Compound & Space group & Theory & Enthalpy of formation [eV atom⁻¹] \\
\hline
NiBiO$_{3}$ & P2$_{1}$/c, #14 & r2SCAN meta-GGA & -1.14 \\
Ti3O4 & I4/mmm & r2SCAN meta-GGA & -3.04 \\